Computed values

Compound & Space group & Method & Remark & Formation energy per atom [eV atom⁻¹] \\
\hline
CaTiNi₂ & P4/mmm, No. 123 & MS2 & doubtful: it includes the strain energy of another functional's geometry & -0.14 \\
Ge5SSe3Te & R3m & r2SCAN & - & -0.13 \\
LiAgTeBr6 & R3 & rVV10 & - & -0.89 \\
Hf₂PtS₄Se₂ & P3m1, No. 156 & HSE06+D3(BJ) & - & -1.35 \\